Computed values

When a Br-on-C substitution in 3C-SiC (F-43m) (charge +3, no free-carrier scattering) is calculated with HSE06 (partly with r²SCAN force constants) + T-matrix and Boltzmann transport (remark: the same calculation in r2SCAN missed its lab check on dopants that give free carriers; the defect's scattering is probably a little low; may not be converged in the phonon mesh; from a small supercell, whose images affect the defect strongly), the defect density required to reduce the lattice thermal conductivity by 10% at 300 K is 1.9e+18 per cm³ and the defect density required to reduce the lattice thermal conductivity by 50% at 300 K is 4.5e+19 per cm³.

When Si–Si bond breaking by F⁻ attack on SiH2(OH)-SiH(SiH3)2 in water (cluster model for Si) (3 further explicit waters, etchant at 1 mol/L, associative path) is calculated with r²SCAN-D4/SMD//B3LYP-D4 (remark: this method missed its lab check), the overall free-energy barrier ΔG‡ (25 °C, largest climb from the reactants or any earlier minimum) is 34.9 kJ/mol and the log10 of the Eyring rate constant per bond (s⁻¹) at 25 °C and 1 M etchant is 6.7.

We ran rev-vdW-DF2 on SiMe3(NEt2) adsorbed on bare TiN(100) (coverage 0.86 per nm², intact) (remark: the same calculation in r2SCAN+rVV10 missed its lab check) and found that its E_slab+ads − E_slab − E_ads,free is -0.76 eV.

We ran r²SCAN+rVV10 on the reaction Si2H6(g) → Si2H5* + H* (dissociative adsorption) at the two atoms of one dimer (bare Ge and bare Ge) on clean Si(001)-2×1, with its top three layers of Ge (2.36 nm² cell) (remark: this method missed its lab check on barriers) and found that its transition-state energy relative to the adsorbed state is 0.54 eV, its apparent activation energy (TS relative to the separated reactants) is -0.01 eV, its activation energy of the reverse reaction is 1.75 eV and its effective energy barrier (largest climb from any state to any later state on the path) is 0.54 eV.